Computed values

With DFT (PBEsol), we obtain for a (11-20)-oriented surface of AlB2-type uranium diboride (t_film = 10.7 Å) an average DOS within approximately ±0.2 eV of the Fermi level of 1.302 states/eV per atom.
With DFT (LDA), we obtain for Ag4In [No. 166] (remark: doubtful) an average DOS within approximately ±0.2 eV of the Fermi level of 0.316 states/eV per atom.